With DFT-HSE06, we obtain for a boron-for-carbon substitution (B_C) (next to 2 Si and 2 Ti) in Ti₂Si₃C₅ in No. 119 (1/25 substitution) a theoretical widest gap near the Fermi level of 1.014 eV, a theoretical gap between filled and empty levels of 1.014 eV, a net spin moment of the cell of 1 μB and a largest spin moment on one atom of 0.290 μB.
With DFT-PBEsol, we obtain for Hf₈InGaC₄Te₂ in No. 44 a theoretical band gap of 0.00 eV.
Calculations on a slab model of the (112̄0) surface of AgInSe₂ (roughly 9 angstroms thick, using the ordered phase's crystallographic axes, outermost selenium atoms replaced by tellurium) with DFT (LDA) yield an electron affinity of 4.78 eV.
Calculations on the (110) face of CdSnHg₂Se₄ in No. 31 (film thickness 11.4 Å) with HSE12s yield a theoretical smallest direct gap of 1.669 eV.